Computed values

compound & space group & case & theory & lowest optical phonon frequency at Γ (imaginary shown as negative) [cm⁻¹] \\
\hline
MgTe & R-3m, rhombohedral & +2% [11-20] uniaxial strain & PET-OMat-S+D3(BJ) (machine-learned potential) & 60.41 \\
Au2CuAl3 & P-3m1, trigonal & - & EAM (force field) & 47.18 \\